First-principles data

| Formula | Case | Functional | Remark | Isotropic ¹¹⁵In hyperfine coupling a [MHz] | Axial ¹¹⁵In hyperfine coupling b (A∥ = a + 2b) [MHz] |
|---|---|---|---|---|---|
| bixbyite In2O3 | (C_O + F_O) complex, charge 0, spin 1/2, about C1 symmetry, nucleus: In with 4 O at 2.11 to 2.23 Å and 1 C at 2.17 Å, 2.17 Å from the atom with the most spin | HSE06 hybrid DFT | this charge is never the stable one; the isotropic part lacks core polarization | 62.4 | 18.9 |